Formula	System	Method	Remark	Result
α-cristobalite SiO2(101) with a single-silanol density of 4.9 nm⁻²	band of the antisymmetric C-H stretch of CH3 bonded to Si (6 modes per cell) at the reacting site before the step O-SiMe3* + AlMe3 → O-AlMe2* + SiMe4 (earlier: SiMe3(NMe2) binds at O-H and loses NMe2 as HNMe2), A_cell = 1.6 nm²	PBEsol	not checked against measurements; rough, from few k-points	IIR per cell (in-plane, x + y) 15 km/mol
otherwise adsorbate-free Si(001)(2×1)	band of the bend of SnH bonded to three Si (2 modes per cell) at the reacting site before the step H* + H* → H2(g) (at the two atoms of one dimer (Si-H and Sn-H)), A_cell = 2.4 nm²	rev-vdW-DF2	not checked against measurements	infrared band strength per cell for out-of-plane polarisation 0.5 km/mol
pristine Ru(0001)	band of the rock of CH2 bonded to C and three Ru (one mode per cell) at the reacting site before the step ZnEt* → Zn* + Et* (earlier: ZnEt2 dissociates at its bond to Et), A_cell = 1.0 nm²	r²SCAN+rVV10	not checked against measurements	infrared band strength per cell for out-of-plane polarisation 0.0 km/mol
amorphous InGaZnO4 with 6.9 OH per nm²	band of the O-H stretch of hydrogen-bonded OH bonded to Ga and In (one mode per cell) at the reacting site before the step O-H* + WF6 → O-WF5* + HF, 1.2 nm² cell	PBEsol	not checked against measurements; one small patch, and a learned potential made the glass	infrared band strength per cell for out-of-plane polarisation 8.9 km/mol
β-Si3N4(0001) with 6.0 NH2/nm² and 6.0 NH/nm²	band of the N-H stretch of weakly hydrogen-bonded NH bonded to two Si (one mode per cell) at the reacting site after the step N-HfCl3* + N2H4 → N-HfCl2(NHNH2)* + HCl (earlier: HfCl4 binds at N-H and loses Cl as HCl), A_cell = 1.5 nm²	PBEsol	not checked against measurements; the product may have lower forms; rough, from few k-points	IIR per cell (in-plane, x + y) 84 km/mol